Simulation summary

compound  case  functional  remark  stretched C-H bond length in the TS geometry (bond breaking) [angstrom]  rigid-slab imaginary frequency at the first-order saddle point, given as a positive number [1/cm]  total net Bader charge of the adsorbed species in the TS geometry [e]  zero-point energy correction to the forward activation energy [eV]
the reaction Ru(chd)(CO)3* → Ru(cyclo[CH2CHCHCHCHCH])(CO)3* + H* on Ru(0001) precovered with 7.5 NH per nm²  1.59 nm² cell, chd: 1,3-cyclohexadiene  rev-vdW-DF2  a lower path, on which other bonds change too, may exist  1.43  662  -1.37  -0.21